Computed values

[r²SCAN] SrPbSO6 (space group P312), cell parameters taken from SrGeSO6: lowest q = 0 optical phonon frequency ν_opt (minus sign if imaginary) = -105.4 1/cm, average high-frequency dielectric constant = 3.539, polarization-averaged long-wavelength refractive index = 1.881, optical anisotropy Δn (ne − no) = -0.169